PBEsol ΔSCF on r2SCAN+rVV10 geometries run on hydroxylated hexagonal La2O3(0001) surface at a coverage of 10.0 OH nm⁻², O atom (in C8H20N2OTa; bonded to H and Ta; accepting an H bond from O) of the adsorbed product of the step O-Ta(NtBu)(NEt2)2* + H2O → O-Ta(NtBu)(NEt2)(OH)* + HNEt2 (earlier: Ta(NtBu)(NEt2)3 binds at O-H and loses NEt2 as HNEt2), coverage = 0.83/nm2 (remark: not checked against measurements; one of several forms of this termination; the surface is metastable, as it has a lower form; the product may have lower forms; a little less sure, as it converged slowly) finished: shift in O 1s core ionisation energy relative to oxygen attached to 2 H in H2O gas = -4.55 eV
PBEsol ΔSCF on HSE06 geometries run on amorphous SiO2/amorphous InGaZnO4 heterostructure, O atom (bonded to 1 H at 1.03 Å and 2 Si at 1.72 to 1.74 Å; bonded to the added H; 3.4 Å into the amorphous SiO2 from the interface) at interstitial H (charge +1; 4.1 Å into the amorphous SiO2 from the interface) in a stack (remark: atoms' shifts narrowly missed their lab check; one small model of the interface) finished: O 1s chemical shift relative to the same atom in the absence of the defect = 2.98 eV, O 1s chemical shift due to initial-state effects, relative to the same atom in the defect-free system = 2.93 eV, O 1s chemical shift due to final-state effects, relative to the same atom in the defect-free system = 0.05 eV
r2SCAN ΔSCF on r2SCAN+rVV10 geometries run on monoclinic HfO2(-111) hydroxylated to 2.3 bridged and 2.3 terminal OH groups/nm², O atom (bonded to C, and to Hf of the surface; O-C 1.16 Å, O-surface Hf 2.50 Å) of intact adsorbed Co(CO)3(NO), coverage = 0.76/nm2 (remark: not checked against measurements; a bond of the surface opens) finished: O 1s XPS chemical shift referenced to the O atom bonded to C in the free Co(CO)3(NO) molecule = -1.66 eV, initial-state contribution to the O 1s core-level shift relative to O bonded to C in gas-phase Co(CO)3(NO) = -0.24 eV, O 1s core-level shift minus its initial-state part, relative to O bonded to C in gas-phase Co(CO)3(NO) = -1.42 eV
HSE06 ΔSCF on r2SCAN geometries run on a-In-Ga-O (cation ratio In:Ga = 2:1), O atom (neighbours Ga at 1.95 Å (which has 4 O), In at 2.23 Å (6 O), In at 2.24 Å (5 O), In at 2.35 Å (6 O); 2.42 Å from the defect) at an O vacancy (charge 0; the missing O was bonded to 2 In and 1 Ga; nearest metals In at 1.9 Å, In at 2.1 Å, Ga at 2.2 Å, In at 3.6 Å and In at 3.6 Å) (remark: not checked against measurements; a learned potential made the glass; it may ionize in a larger cell) finished: O 1s core-level shift (CLS) from the mean O binding energy in the pristine film = 0.08 eV
r2SCAN ΔSCF run on In-Ga-Zn oxide (amorphous, 10:1:1 metal atomic ratio), O atom (neighbours In at 2.06 Å (which has 5 O), In at 2.09 Å (6 O), In at 2.09 Å (6 O); 2.95 Å from the defect) at an O vacancy (charge 0; the missing O was bonded to 4 In; nearest metals In at 1.7 Å, In at 2.0 Å, In at 2.5 Å, In at 2.9 Å and Zn at 3.7 Å) (remark: not checked against measurements; a learned potential made the glass) finished: O 1s core-level shift (CLS) from the mean O binding energy in the pristine film = 0.01 eV
HSE06 ΔSCF run on amorphous HfO2/amorphous InGa3Zn2O8 heterostructure, O atom (bonded to 1 Zn at 1.97 Å and 3 Hf at 2.00 to 2.58 Å; 3.6 Å from the defect's centre; 1.6 Å into the amorphous HfO2 from the interface) at an O vacancy (charge +2; 1.1 Å into the amorphous HfO2 from the interface) in a stack (remark: atoms' shifts narrowly missed their lab check; one small model of the interface; includes a wider rearrangement of the stack) finished: oxygen 1s binding energy minus its average over the interior of the amorphous HfO2 lacking the defect = 0.63 eV
r2SCAN ΔSCF run on In-Ga-Zn oxide (amorphous, 2:3:1 metal atomic ratio), O atom (of a hydroxyl; neighbours In at 2.23 Å (which has 4 O), In at 2.28 Å (6 O), In at 2.40 Å (6 O); H at 0.978 Å; 0.98 Å from the defect) at an O vacancy holding two H (charge +2; as one H on metal and a hydroxyl; the missing O was bonded to 2 In and 1 Ga; nearest metals Ga at 1.8 Å, In at 2.1 Å, In at 2.5 Å, Ga at 2.9 Å and Zn at 3.1 Å) (remark: a learned potential made the glass; without the cell's charged background, about 0.2 eV higher per unit of positive charge) finished: O 1s core-level shift (CLS) from the mean O binding energy in the pristine film = 1.41 eV
HSE06 ΔSCF on r2SCAN geometries run on a-In-Zn-O (cation ratio In:Zn = 1:1), O atom (neighbours Zn at 2.11 Å (which has 4 O), In at 2.14 Å (6 O), In at 2.23 Å (5 O), In at 2.26 Å (5 O)), quenched, defect-free, sample ID 7 (remark: not checked against measurements; a learned potential made the glass) finished: O 1s core-level shift (CLS) from the mean O binding energy in the pristine film = 0.28 eV
HSE06 ΔSCF on r2SCAN geometries run on a-In-Ga-O (cation ratio In:Ga = 1:1), O atom (of a hydroxyl; neighbours Ga at 2.06 Å (which has 5 O), In at 2.24 Å (4 O), In at 2.30 Å (5 O); H at 0.977 Å; 0.98 Å from the defect) at interstitial H (charge -1; as a hydroxyl; nearest metals Ga at 2.6 Å, In at 2.7 Å, In at 2.9 Å, In at 2.9 Å and Ga at 2.9 Å) (remark: a learned potential made the glass; metals trap two of the electrons, and in HSE06 such forms are almost never as stable as charge +1; without the cell's charged background, about 0.2 eV higher per unit of positive charge) finished: O 1s core-level shift (CLS) from the mean O binding energy in the pristine film = 1.20 eV
r2SCAN ΔSCF run on ordered Hf0.5Zr0.5O2 (Pc), pair made of a tantalum-on-hafnium substitution and a strontium-on-hafnium substitution, polar orthorhombic phase, Hf and Zr in alternate (001) planes, charge -1, atom: O with 1 Ta at 1.86 Å, 1 Zr at 2.19 Å and 1 Sr at 2.44 Å, 1.9 Å from the defect (remark: such values missed their lab check) finished: O 1s XPS chemical shift vs. the equivalent site in the defect-free crystal = 0.12 eV, ΔEB(O 1s) relative to the perfect-crystal O site average = -0.10 eV, initial-state term of ΔEB(O 1s) (defective minus perfect crystal, same site) = 0.25 eV, final-state contribution to the O 1s core-level shift relative to the same site in the perfect crystal = -0.13 eV
HSE06 ΔSCF on r2SCAN+rVV10 geometries run on a-Al2O3 (7.2 OH/nm²), O atom (bonded to C, and to Al of the surface; accepting an H bond from O) of intact adsorbed 2,2,6,6-tetramethyl-3,5-heptanedione (enol), coverage = 0.45/nm2 (remark: not checked against measurements; one small patch, and a learned potential made the glass; the surface is metastable, as it has a lower form) finished: core-level O 1s binding-energy shift (relative to O bonded to C in gaseous Hthd) = 0.61 eV
HSE06 ΔSCF run on amorphous ZrO2/amorphous Al2O3 heterostructure, O atom (bonded to 1 Al at 1.75 Å and 2 Zr at 2.09 to 2.13 Å; 2.3 Å from the defect's centre; 0.4 Å into the amorphous Al2O3 from the interface) at an O vacancy (charge 0; 2.0 Å into the amorphous Al2O3 from the interface) in a stack (remark: atoms' shifts narrowly missed their lab check; one small model of the interface; includes this model's interface dipole) finished: oxygen 1s binding energy minus its average over the interior of the amorphous ZrO2 lacking the defect = 0.60 eV